Calculated properties

C2OTi4 (C2/m), (001) facet, slab thickness = 9.2 Å by DFT-HSE06 → theoretical band gap 0.00 eV
Sc2ZrN3 (Immm), (001) surface, 19.1 Å film by DFT-PBEsol → theoretical band gap 0.00 eV
Nb2WMo6 (C2/m) by PBEsol+DMFT → theoretical band gap 0.00 eV
Sn2V (P6222) by HSE12 → theoretical band gap 0.00 eV
Al3CoCu2Hf2Zr (Amm2), (110) facet, slab thickness = 3.7 Å by r2SCAN+rVV10 (remark: doubtful: the gap is so narrow that the bands may be crossed or inverted) → theoretical band gap 0.09 eV
GaAl2AsSb2 (I-4m2), (100) surface, 10.6 Å film by DFT-r2SCAN → theoretical band gap 0.75 eV
ScNi2Al2 (P4/nmm), (100) surface, 3.8 Å film by vdW-DF-cx → theoretical band gap 0.00 eV
InSbTe3 (Cm) by r2SCAN+D3(BJ)-ATM → theoretical band gap 0.00 eV
LiNaSe2Zn (C2/m) by HISS → theoretical band gap 3.20 eV
RuYZn2 (I4/mmm), (100) facet, slab thickness = 4.0 Å by DFT-HSE06 → theoretical band gap 0.00 eV
Ba3Ge2Mg (Ibam), (010) facet, slab thickness = 7.7 Å by DFT-r2SCAN → theoretical band gap 0.17 eV
Ni2Sc2Si (C2/c), (010) facet, slab thickness = 10.0 Å by DFT-HSE06 → theoretical band gap 0.00 eV
C2Mg (P42/mnm) by MGGAC → theoretical band gap 3.27 eV
Ge2Ru3Sc3Si (P-62m), (10-10) facet, slab thickness = 6.0 Å by r2SCAN+SOC → theoretical band gap 0.00 eV
Se4SnZr, two-dimensional crystal by rSCAN → theoretical band gap 0.00 eV
ClNaO2 (C2/c), (010) facet, slab thickness = 12.9 Å by HISS → theoretical band gap 5.26 eV